Computed values

compound; space group; system; functional; remark; result
La2Rh3ZnP4; P-4m2; In substituting for Zn, 1 in 4; PET-MAD-S 1.6 (machine-learned potential); -; ΔE_sub 0.85 eV
In2MgSr3 (110) surface; P4/mmm; thickness t = 8.6 Å; DFT (PBEsol); -; specific surface energy 0.60 J/m2
Mg6ZnHg3S2Te8; Cm; -; DFT (PBEsol); -; "ρ 5.073 g/cm^3; mean nearest-neighbour (NN) spacing 2.672 Å; lattice parameter a 36.36 Å; lattice constant b 4.441 Å; c-axis length 7.712 Å; conventional-cell β 93.94 degrees"
AlCoIrTa; P4mm; neutral Co-on-Ta antisite defect, 32-atom simulation cell, with respect to the elemental phases; vdW-DF-cx; doubtful: it includes the strain energy of another functional's geometry; ΔE_f 0.50 eV
full-Heusler SnCo2Ti (110) surface; -; thickness t = 4.2 Å; DFT (PBEsol); -; "mean nearest-neighbour (NN) spacing 2.349 Å; geometric slab thickness excluding atomic radii 2.661 Å; closest atom–atom distance 2.268 Å"
ordered SnHf0.5Zr0.5S3; Pmc21; -; HSE06 hybrid DFT; -; calculated electronic band gap 1.71 eV
Hf5In3; P63/mcm; Zr substituting for Hf (8-fold site), 1 in 20; r2SCAN meta-GGA; -; ΔE_sub -0.20 eV
Ti2CAs (11-20) surface; R-3m; thickness t = 9.5 Å; r2SCAN meta-GGA; -; vacuum work function 4.28 eV
Ag7Cu2; C2/m; -; OFR2; doubtful; density of electronic states g(E) within roughly 0.4 eV on either side of the Fermi level 0.262 states/eV per atom
Al3VZr2; R-3m; neutral vacancy on the Zr sublattice, supercell size: 24 atoms; DFT (PBEsol); doubtful; net spin magnetic moment per cell 0.705 Bohr magnetons
Al5NiRu4; C2/m; -; HSE12; -; density of electronic states g(E) within roughly 0.4 eV on either side of the Fermi level 0.239 states/eV per atom
2H-CuYO2 (11-20) surface; -; thickness t = 7.0 Å; r²SCAN+D3(BJ); -; valence band maximum below the vacuum level 4.08 eV